First-principles data

| Formula | Space group | Case | Method | Remark | Result |
|---|---|---|---|---|---|
| an isolated pair of neutral As and Ba atoms | - | lowest electronic state found, classical scattering by the repulsive part of the potential, by centre-of-mass energy | scalar-relativistic PBE0 | not checked against measurements | MTCS at 100 eV 5.29 Å²; MTCS at 300 eV 3.24 Å²; MTCS at 1000 eV 1.76 Å²; MTCS at 3000 eV 0.921 Å² |
| Cu | #225 | under uniaxial tension along [111], all other stress components relaxed | r2SCAN meta-GGA | - | ε_trans (⊥ load, ⊥ [1-10]) at ε_axial = +1% -0.3 %; ε_trans (⊥ load, ⊥ [1-10]) at ε_axial = +2.5% -0.6 %; ε_trans (⊥ load, ⊥ [1-10]) at ε_axial = +5% -1.1 %; ε_trans (⊥ load, ⊥ [1-10]) at ε_axial = +7.5% -1.5 %; ε_trans (⊥ load, ⊥ [1-10]) at ε_axial = +10% -1.8 % |
| amorphous In-Ga-Zn oxide (In:Ga:Zn = 2:1:1) | - | O atom (bonded to 1 In and 2 Ga; 2.74 Å from the defect) at interstitial H (charge -1; as a hydroxyl; nearest metals In at 2.6 Å, In at 2.6 Å, Ga at 2.6 Å, In at 3.0 Å and In at 3.1 Å) | r2SCAN meta-GGA | such values missed their lab check; a learned potential made the glass; it may ionize in a larger cell; metals trap two of the electrons, and in HSE06 such forms are almost never as stable as charge +1; includes a lasting rearrangement of the glass | ¹⁷O C_Q 5.06 MHz; η (EFG) 0.57 |
| gas-phase dissociative ionization e⁻ + ZnH(OiPr) → ZnH + OiPr⁺ (rearranged) + 2 e⁻ | - | - | PBE0-D3(BJ)//ωB97X-D3(BJ) | not checked against measurements | thermodynamic energy threshold E_thr at 0 K 9.24 eV |
| polar orthorhombic (Pca21) Hf0.5Zr0.5O2 with Mg on 3.12% of the cation sites and compensating vacancies on 1.56% of the O sites | - | coherent with the (001) plane of the polar phase at -1% biaxial strain, in its own most stable orientation, one SQS supercell (Zr16Hf15MgO63) | HSE06 on r2SCAN+rVV10 geometries | not checked against measurements | ΔE relative to the polar Pca2_1 film 0.0 meV per formula unit |
| (2×1)-reconstructed Si(100) surface with each dimer atom capped by a single H | - | band of the rock of CH3 bonded to C (mixed with the C-C stretch of CH2 bonded to C and Si; wag of CH2 bonded to C and Si; the highest in wavenumber of 3 such; one mode per cell) at the reacting site after the step Si-H* + Si(nPr)Cl3 → Si-Si(nPr)Cl2* + HCl, cell area 1.2 nm² | rev-vdW-DF2 | not checked against measurements; the product may have lower forms | integrated IR absorption intensity per cell, polarised along the surface normal 0.1 km/mol |
| pristine Mo(110) | - | Mo(CO)6 adsorbed on a full inhibitor layer of (dimethylamino)trimethylsilane (bound by SiMe3(NMe2) → SiC5H14N* + ½ H2; 2.0 per nm²), less one molecule per cell,, 1.54 nm² supercell | transition-state theory on r2SCAN+rVV10 | not checked against measurements; the adsorbed molecule has taken so much charge that it has all but reacted; with estimated vibrations | molecular desorption activation energy from the local Arrhenius slope at 250 °C 5.83 eV; log10 of the pre-exponential factor for molecular desorption in s⁻¹ at 250 °C 20.5; log10 k_des (k_des in s⁻¹) for desorption of the intact molecule at 150 °C -49.0; log10 k_des (k_des in s⁻¹) for desorption of the intact molecule at 250 °C -35.7; log10 k_des (k_des in s⁻¹) for desorption of the intact molecule at 350 °C -26.7 |
| Ti segregated to the coincidence interface between Ru(0001) and O-terminated alpha-quartz SiO2(0001) | - | A = 0.82 nm² per solute, coincidence lattice of 13:4 surface meshes, azimuthal rotation 13.9°, SiO2 strained by -0.9% and -0.9% | RPBE | the same calculation in r2SCAN missed its lab check; an idealized interface, with no sites tried inside the SiO2; a lower, rearranged form isn't counted; the fracture surfaces are metastable; the bare oxygen-rich face may have a lower form | Δ(2γ_int) per solute atom in the Rice-Wang model, solute on the Ru fracture surface (negative = embrittling) 1.73 eV |
| h-BN-like GaN with 16.7% Gd substitution on the cation sublattice, layers constrained to be planar | - | εxx = εyy = +2% referred to the wurtzite phase's (0001) plane, one SQS realization, Ga40Gd8N48 | r2SCAN meta-GGA | not checked against measurements | relative energy with respect to the wurtzite film 375.9 meV per formula unit |
| [Zn(C2H3N3)(H2O)5]²⁺(aq) | - | octahedral, singlet, ligand bound by 1 ring N, protonated at ring N; ligand, in any protonation state: 1,2,4-triazole | ωB97M-V/SMD//B3LYP-D4 with no outer waters | - | HOMO energy level (E_HOMO) -10.613 eV; E_LUMO (possibly a diffuse state) 0.319 eV; implicit solvation energy -862.8 kJ/mol; μ about the COM 10.75 D |
| Ir | #225 | free-standing (110) slab, 1.09 nm thick,, 8 atomic layers thick, top surface covered by an ordered fluorine overlayer at 9.5 atoms nm⁻² | r2SCAN meta-GGA | magnetic here, unlike the bulk, perhaps spuriously; functionals differ widely on its moments | N(EF) per atom of the conductor 1.04 states/(eV atom) |
| O at the [1-10]-tilt Σ11 (113) symmetric grain boundary in fcc Rh | - | interstitially segregated, 2.78 solute atoms per square nanometre | LAK + Landauer transport | the same calculation in r2SCAN missed its lab check on pure metals' clean boundaries | solute contribution to the specific grain boundary resistance 0.105 fΩ m²; area-normalized resistance 0.291 fΩ m²; 1 − T̄ (T̄ = mean electron transmission probability) 40.9 %; conductance per area from the Landauer formula 1.407 ×10¹⁵ S/m² |
| hydrogenated amorphous silicon carbonitride (SiCN:H) with 39% H (modelled as Si36N22C28H54) | - | reaction Si-H + HF → Si-F + H2 of one molecule with one Si-H bond, at one 1.49 Å bond picked as typical, with the attacked Si bonded to 1 H and 3 C, and the leaving H to 1 Si, at the transition state | r2SCAN+rVV10 | the glass is a bond-switching model | q_Bader(attacked Si) 2.76 e; Bader charge on the leaving H atom -0.51 e; Bader effective charge of the F atom originating from the molecule -0.77 e; partial charge (Bader) on the transferred H 0.46 e |
| SiO2 on (111)-oriented Si | - | interstitial H (charge -1; 3.0 Å into the Si from the interface; nearest its centre are H at 0.0 Å, Si at 1.7 Å and Si at 2.3 Å) in a stack | PBEsol on HSE06 geometries | atoms' shifts narrowly missed their lab check; one small model of the interface | defect-induced O 1s BE shift in the initial-state approximation (one atom, 4.0 Å from the defect center) -0.47 eV; defect-induced chemical shift of the silicon 2p binding energy (initial state, one atom, lower-valued of 2 environments at 4.3 Å from the defect centre) -0.62 eV; defect-induced chemical shift of the silicon 2p binding energy (initial state, one atom, higher-valued of 2 environments at 4.3 Å from the defect centre) -0.31 eV; defect-induced Si 2p core-level binding energy shift (initial-state approximation, mean of 3 atoms at 4.4 Å from the defect centre) -0.30 eV |
| initially clean TiN(100) after adsorption of 16.8 F atoms per nm² | - | reaction 1/2 F2(g) → F(surface), 0.71 nm² surface cell | r2SCAN+rVV10 | not checked against measurements; a rebuilt layer, which a real surface needn't reach; the slab may be too thin | mean energy change of the reaction on going from zero to this coverage -4.02 eV; mean reaction energy between 11.2 nm⁻² and this coverage -3.43 eV |
| amorphous 1:1:4 indium-gallium-zinc oxide | - | In atom (bonded to 4 O at 2.01 to 2.10 Å), defect-free quenched configuration #1 | LAK on r2SCAN geometries | such values missed their lab check, which had only other elements; a learned potential made the glass | C_Q(¹¹⁵In) -141 MHz |
| gas-phase reaction AsH2(OMe) → AsH2 + OMe | - | - | ωB97M(2)//PBE0-D3(BJ) | not checked against measurements | bond-breaking enthalpy at 298 K 283.3 kJ/mol |
| indium phosphide (InP) | #216 | (111)[11-2] shear loading, all other σij = 0 | r2SCAN meta-GGA | - | initial shear modulus 26.8 GPa |
| free-standing (100) film of 2 cation layers cut from body-centred tetragonal (P42/mnm) ZnO | - | indices based on a 5.5 × 5.5 × 3.3 Å unit cell, bare surfaces | r2SCAN+rVV10 | not checked against measurements | diagonal component of the surface stress tensor along the 3.25 Å cell edge (tension positive) -2.01 N/m; surface stress perpendicular to the 3.25 Å cell edge (tensile positive) -2.27 N/m; shear surface stress abs(f12) (axis 1 along the 3.25 Å lattice vector) 0.00 N/m |
| second transition state in the aqueous oxidation of the Si-Si bond of Si(OH)F-Si on an edge of a ten-atom cage cut from silicon and capped with H, as on a (100) face (a cluster model of silicon) by H2O2 | - | 3 further explicit waters, etchant at 1 mol/L, multistep oxidation; at this point: Si-O forms, Si-Si breaks, O-O breaks and H transfer | ωB97M-V/SMD//B3LYP-D4 | - | Wiberg bond index (WBI) for the Si-Si bond to the departing group 0.68; IAO partial charge of the central Si 1.26 e; charge of the departing Si atom in the intrinsic atomic orbital basis -0.05 e |
| amorphous form of InGaZnO4 | - | O atom (bonded to 2 In and 1 Ga; 2.45 Å from the defect) at interstitial H (charge -1; as a hydroxyl; nearest metals Ga at 2.4 Å, In at 2.5 Å, In at 2.7 Å, In at 2.9 Å and In at 3.1 Å) | r2SCAN meta-GGA | such values missed their lab check; a learned potential made the glass; metals trap two of the electrons, and in HSE06 such forms are almost never as stable as charge +1; includes a lasting rearrangement of the glass | ¹⁷O C_Q 5.78 MHz; η (EFG) 0.24 |
| gas-phase dissociative electron attachment e⁻ + Zr(vinyl)Cl3 → ZrCl3 + C2H3⁻ | - | - | ωB97M-V//ωB97X-D3(BJ) | not checked against measurements | thermodynamic energy threshold E_thr at 0 K 2.69 eV |
| aqueous-phase complexation reaction Ti(OH)4(H2O)2 + C2H6O2 ⇌ Ti(C2H5O2)(OH)3 + 3 H2O | - | ligand, in any protonation state: ethylene glycol | ωB97M-V/SMD//B3LYP-D4 with 12 explicit outer waters | not checked against measurements, and ωB97M-V/SMD's mean absolute error on binding constants is 1.8 log units | logarithmic equilibrium constant log K at 25 °C 2.8; standard Gibbs energy of reaction (ΔrG°) at 25 °C -15.8 kJ/mol |
| free-standing Hf0.5Zr0.5O2 slab (parent phase: polar orthorhombic Pca21, orientation: (111), cation layers: 8) | - | c-axis polarization, alternating hafnium and zirconium planes, H2O uptake of 4 per 45 Å² per side | r2SCAN+rVV10 | not checked against measurements | separation of cation layers 7 and 8 (layer 1 at the face with positive polarization charge) 2.955 angstrom |
| m-HfO2 | - | substitutional Nb impurity at the Hf site paired with a substitutional Si impurity at the Hf site, charge +1, C1 symmetry, local vibrational mode: the highest of 2, mainly a stretch of O-Si | r2SCAN meta-GGA | - | normalized kinetic energy distribution (KED) weight in the mode for a neighboring O atom 1.64 Å away from the defect's Si 0.73; fractional contribution of the defect's silicon atom to the kinetic energy of the mode 0.18; normalized kinetic energy distribution (KED) weight in the mode for a neighboring O atom 1.72 Å away from the defect's Si 0.04 |
| the reaction CH2C(CH2)CH2O* + O* → CH2C(CH)CH2O* + OH* on Ru(10-15) | - | - | rev-vdW-DF2 | - | r(C···H) of the scissile bond in the transition structure 1.45 angstrom; forming H-O bond distance at the TS 1.38 angstrom; imaginary frequency of the transition state (magnitude, rigid slab) 1657 cm⁻¹; net atomic Bader charges summed over the adsorbate in the transition state -1.69 e; ZPE(TS) − ZPE(reactant state) -0.22 eV |
| gas-phase reaction Ru(EtCp)2 + NH3 → Ru(EtCp)(NH2) + EtCpH | - | - | transition-state theory on ωB97M(2)//PBE0-D3(BJ) | not checked against measurements; the saddle lies below the separated products; the barrier from the reactants' complex may be much higher | common logarithm of the pseudo-unimolecular rate constant in s⁻¹ at 200 °C with the co-reactant at 100 Pa -25.6; common logarithm of the pseudo-unimolecular rate constant in s⁻¹ at 300 °C with the co-reactant at 100 Pa -19.4; common logarithm of the pseudo-unimolecular rate constant in s⁻¹ at 400 °C with the co-reactant at 100 Pa -15.9 |
| amorphous 2:2:1 indium-gallium-zinc oxide | - | In atom (bonded to 5 O at 2.05 to 2.30 Å), defect-free quenched configuration #7 | r2SCAN with semicore states | such values missed their lab check, which had only other elements; a learned potential made the glass | C_Q(¹¹⁵In) -419 MHz |
| freestanding (0001)-oriented film of wurtzite GaN (P63mc, 6 cation layers thick) | - | clean surface | r2SCAN+rVV10 | not checked against measurements; includes the effect of the field from its faces' net charge | excess normal force per unit width per face along the 3.19 Å cell edge (positive in tension) -2.85 N/m; surface excess stress per side of the slab, at right angles to the 3.19 Å cell axis (negative if compressive) -2.79 N/m; unsigned excess shear stress τ per film face along the cell's 3.19 Å side 0.05 N/m |
| Rh–Bi pair (neutral atoms, isolated) | - | collision treated classically, repulsive wall only, lowest state found, as a function of relative translational energy | scalar-relativistic LDA | not checked against measurements | MTCS at 100 eV 5.68 Å²; MTCS at 300 eV 3.76 Å²; MTCS at 1000 eV 2.17 Å²; MTCS at 3000 eV 1.22 Å² |
| H interstitial defect in amorphous Ga2O3 | - | sample #5, 180 atoms | HSE06 hybrid DFT | a learned potential made the glass; not checked against measurements; the RPA puts such levels lower in energy | energy below the CB edge at which the formation energies of the most stable +1 site and the most stable -1 site cross (hydride only for charge -1) -0.09 eV; +1/-1 transition level depth below the conduction band edge, from the global-minimum site of each charge state 0.20 eV |
| Si–O bond cleavage in Si(OSiH3)3-OH (a cluster model of SiO2) by H3PO4 in aqueous solution | - | associative attack at 1 molar etchant, with 3 more water molecules included explicitly | ωB97M-V/SMD//B3LYP-D4 | this method missed its lab check | E_elec(PC) rel. to isolated reactants -51.7 kJ/mol |